Simulation summary

We ran TASK on alpha-PbO2-type germania (Pbcn) (remark: doubtful) and found that its hole mass (harmonic mean over directions) is 1.159 m_e. We ran HSE06 on the (10-10) surface of La6In2Al (P-62m) (14.6 Å film) and found that its work function is 2.64 eV. When S substituting for N in Sr4N2HBr (R-3m) (1 in 8) is calculated with r²SCAN+D4 (remark: doubtful), the net spin moment of the cell is 0.182 μB and the largest spin moment on one atom is 0.009 μB. When a neutral Sb-on-Ti antisite (next to 4 Sb and 8 Ti) in Ti5In2Sb (I4/mmm) (32-atom cell) is calculated with GGA-PBEsol, the density of states within about 0.4 eV of the Fermi level is 0.835 states/eV per atom. When Ca₂TeCl₂ (P3̄m1) is calculated with GGA-PBEsol, the theoretical widest gap near the Fermi level is 2.573 eV and the theoretical gap between filled and empty levels is 2.573 eV. We ran r²SCAN on the (001) surface of Pt₂NiCu₃ (I4₁/amd) (film 22.0 angstroms in thickness) and found that its work function is 5.26 eV. When Si substituting for Al in CaAu8Al4 (C2/m) (1 in 8) is calculated with GGA-PBEsol, the density of states within about 0.4 eV of the Fermi level is 0.307 states/eV per atom. When the (010) surface of TlHgCl3 (Pnma) (8.6 Å film) is calculated with HSE06, the electron affinity is 3.33 eV. When Hf5TiRh8In2 (P2/m) is calculated with r²SCAN, the energy of formation is -0.87 eV per atom. We ran SevenNet-l3i5 (machine-learned potential) on the Cl_S defect (site 5 of 6) in Mg₃CdZn₂S₆ (R3m) (1 in every 18 substituted) and found that its substitution energy is -0.15 eV. When Hf₂O (Pnnm) is calculated with mTASK, the density of states within about 0.4 eV of the Fermi level is 0.265 states/eV per atom. When a neutral Zn vacancy (5-fold site) in CuZn2WO6 (P1) (30-atom cell) is calculated with GGA-PBEsol, the net spin moment of the cell is 1 μB and the largest spin moment on one atom is 0.536 μB. We ran PBEsol+D3(BJ) on Sn3Si3N8 (Pm) and found that its theoretical band gap is 1.29 eV. When MgPtCuIn (F4̄3m) is calculated with r²SCAN-L (remark: doubtful: it includes the strain energy of another functional's geometry), the energy of formation is -0.42 eV per atom. When CaCuAu₃Al₈ (C2/m) is calculated with MACE-MPA-0 (machine-learned potential) (remark: doubtful: the cell and its end members may not have kept one structure), the energy of mixing from CaCu4Al8 and CaAu4Al8 in the I4/mmm structure is -6.212 meV/atom. We ran r²SCAN on the (100) surface of Rh₂PdSi₂ (P4/mbm) (film 13.8 angstroms in thickness) and found that its mean distance to the nearest neighbour is 2.436 Å, its distance between the film's outermost nuclei is 12.44 Å and its shortest distance between two atoms is 2.386 Å. We ran GGA-PBEsol on Ba₂Ca₂SbBiS (I4mm) and found that its elastic constant C33 is 79.13 GPa, its elastic constant C44 is 15.44 GPa, its Poisson's ratio (Hill average) is 0.232, its longitudinal speed of sound in a polycrystal is 3.735 km/s, its transverse speed of sound in a polycrystal is 2.205 km/s and its elastic Debye temperature is 223.2 K. When CuRhF₆ (P3̄1c) is calculated with r²SCAN+D3(BJ), the largest spin moment on one atom is 1.003 μB. When a neutral N vacancy (next to 3 Ga, 1 In and 2 Sc) in ScInGaN3 (C2/m) (24-atom cell, from the pure elements) is calculated with LDA (remark: doubtful: it includes the strain energy of another functional's geometry), the defect formation energy is 2.75 eV. When the V_Y× defect (16-fold site) in Y₃Cu₇Zn₂ (C2/m) (36-atom simulation cell, with respect to the elemental phases) is calculated with MACE-MPA-0 (machine-learned potential), the defect formation energy is 1.45 eV. We ran GGA-PBEsol on Co2Zr3Si4 (C2/m) and found that its density of states within about 0.4 eV of the Fermi level is 0.606 states/eV per atom, its shear modulus (Hill average) is 99.93 GPa, its Young's modulus (Hill average) is 250.9 GPa and its Poisson's ratio (Hill average) is 0.256. When CsK2CdF5 (Immm) is calculated with r²SCAN, the theoretical band gap is 5.12 eV. We ran evGW0@r²SCAN on As substituting for N in Ba4N2FBr (R-3m) (1 in 8) and found that its theoretical widest gap near the Fermi level is 1.794 eV and its theoretical gap between filled and empty levels is 1.794 eV. We ran PET-OMAD-S (machine-learned potential) on Ag₃Cu₄ (Cm) and found that its volume is 13.7 Å³ per atom. We ran RS-DDH on SiGeO4 (I-4) and found that its theoretical band gap is 9.11 eV. We ran HSE06 on the (112̄0) surface of La₂ZnCrO₆ (R3̄) (film 8.3 angstroms in thickness) and found that its ionization potential is 6.37 eV. When the (111) surface of In3Sn (Pm-3m) (13.6 Å film) is calculated with HSE06 (remark: doubtful: it includes the strain energy of another functional's geometry), the surface energy is 0.40 J/m². When the (010) surface of Nb2Te3 (C2/m) (7.3 Å film) is calculated with r²SCAN, the density of states within about 0.2 eV of the Fermi level is 0.409 states/eV per atom. We ran HSE06 on the (100) surface of V₅Cr (Cmmm) (film 8.3 angstroms in thickness) and found that its work function is 4.71 eV. When CsCl-type PdCu is calculated with r²SCAN (remark: doubtful: the average over energy may be far from the value at the Fermi level itself, and can even change the other way), the density of states within about 0.4 eV of the Fermi level is 1.086 states/eV per atom. We ran HSE06 on Ba substituting for Sr in Sr2ScBiO6 (R-3) (1 in 8) and found that its theoretical widest gap near the Fermi level is 3.714 eV and its theoretical gap between filled and empty levels is 3.714 eV. We ran HSE06 on a (010) film of NbW2Mo (about 9 Å thick (on the ordered crystal's own axes), with Co for the outermost Mo) (remark: doubtful) and found that its density of states within about 0.2 eV of the Fermi level is 0.714 states/eV per atom.